Simulation summary

With DFT (PBEsol), we obtain for two layers of pseudomorphic Pt on Ir(111) (remark: the added element's arrangement is assumed) a work function of 5.82 eV.
Calculations on decohesion at a (0001) layer of interstitial carbon atoms in ruthenium metal (P6$_{3}$/mmc) (C coverage 3.95 atoms nm⁻² or 1 per 4 primitive 1×1 cells, no net cell charge, cleavage through a 2.13 Å interlayer gap, C on the relaxed free surface after separation) with r2SCAN meta-GGA yield a work function (of the face with C) of 5.48 eV.
Calculations on the (11-20) surface of VSi2 (P6222) (outer planes as cut: VSi2/V2Si2/Si2/VSi2 at depths of 0.0/1.1/1.2/2.3 Å) with r2SCAN+rVV10//rev-vdW-DF2 (remark: not checked against measurements) yield a work function of 4.49 eV. In the lab, VSi2 (P6222) shows a work function of 3.2 eV (298 K).
Calculations on a (101)-oriented surface of Rh$_{2}$Si (Pnma) (outer planes as cut: Si/Rh/Rh/Rh at depths of 0.0/0.2/0.5/0.7 Å, number 1 by rising energy of 2 such terminations, which differ deeper down, axes: 5.5 × 3.9 × 7.4 Å) with rev-vdW-DF2 (remark: not checked against measurements) yield a work function of 5.02 eV.
With r2SCAN+rVV10 on rescaled PBEsol geometries, we obtain for a (650)-oriented surface of copper (Fm-3m) (off-cut from (110), not reconstructed) (remark: not checked against measurements) a work function of 4.46 eV. Experimentally, Cu (Fm-3m) has a work function of 4.5 eV (approximate).
With optB88-vdW//rev-vdW-DF2, we obtain for a (001)-oriented surface of platinum silicide (Pnma) (outer planes as cut: Pt/Si/Si/Pt at depths of 0.0/0.7/1.7/2.3 Å, axes: 5.7 × 3.6 × 6.0 Å) (remark: not checked against measurements) a work function of 5.02 eV. Measurements on PtSi (Pnma) find a work function of 5.4 eV (approximate mid-value of reported values).
Calculations on Al(111) under 3% of biaxial compression with RPBE yield a work function of 4.01 eV.
With r2SCAN+rVV10, we obtain for Rh(111) with Mo in a quarter of its top layer (remark: the slab's magnetism may be an artefact; the added element's arrangement is assumed) a work function of 5.24 eV.
With r2SCAN+rVV10//rev-vdW-DF2, we obtain for a (101)-oriented surface of hafnium monosilicide (Pnma) (outer planes as cut: Hf/Si/Si/Si at depths of 0.0/0.1/0.4/1.2 Å, axes: 6.9 × 3.8 × 5.2 Å) (remark: not checked against measurements) a work function of 4.16 eV.
Calculations on the (2 -1 1) facet of nickel monoaluminide (Pm-3m) (unreconstructed, vicinal to Al-ended (100), lowest-energy edge termination in PBEsol at midway chemical potentials, whose least coordinated atom is Al with 6 neighbours, stoichiometric) with r2SCAN+rVV10 on rescaled PBEsol geometries (remark: not checked against measurements) yield a work function of 4.08 eV.
Calculations on the (110) surface of Ni2Si (Pnma) (outer planes as cut: Si/Si/Ni/Ni at depths of 0.0/0.2/0.4/0.7 Å, axes: 5.0 × 3.7 × 7.0 Å) with RPBE//rev-vdW-DF2 (remark: not checked against measurements) yield a work function of 4.74 eV. As measured, Ni2Si (Pnma) has a work function of 4.79 eV (polycrystal).
With RPBE on rescaled PBEsol geometries, we obtain for a (375)-oriented surface of cobalt disilicide (unreconstructed fluorite lattice, miscut from (111), terraces capped by a whole Si-Co-Si triple layer, energetically preferred edge in PBEsol with chemical potentials halfway between their limits, 5-coordinate Si as the most undercoordinated atom, 1 additional Si atom per repeat compared with the bulk and terraces) (remark: not checked against measurements) a work function of 4.83 eV.